DFT results

1. Au$_4$InSn$_2$Sb (Pmm2): HSE06 (remark: doubtful: the cell and its end members may not have kept one structure) enthalpy of mixing ΔH$_{mix}$ from the Pmm2 end members Au$_4$In$_3$Sb and Au$_4$Sn$_3$Sb 0.340 meV per atom